Compound, System, Method, Remark, Absolute energy difference between the two domains [eV]
La_Hf defect at the head-to-tail 90° (011) domain wall in Pca21 Hf0.5Zr0.5O2, "a twin that exchanges b and c, by the operation (a,c,b), cations ordered in planes that alternate along a, charge -1, defect at (0, 0, 0) of the non-polar parent's cell, one defect per 75 Å² of wall", PBEsol on r2SCAN+rVV10 geometries, "not checked against measurements; the periodic cell distorts the wall's potential step; uncorrected for its images' field, which can attract the wall", 0.000